Simulation summary

compound  system  theory  remark  nuclear quadrupole coupling constant C_Q of ⁶⁷Zn [MHz]  quadrupolar asymmetry
InGaZnO₄ (amorphous, low density, 5.24 g/cm³)  Zn atom (bonded to 4 O; 3.75 Å from the defect) at an O vacancy (charge 0; the missing O was bonded to 1 Ga and 2 Zn; nearest metals Ga at 1.6 Å, Zn at 1.7 Å, Zn at 2.1 Å, Zn at 2.9 Å and Ga at 3.0 Å)  r²SCAN  such values missed their lab check; a learned potential made the glass; includes a lasting rearrangement of the glass; the sign means little, as η is near 1  -13.8  0.97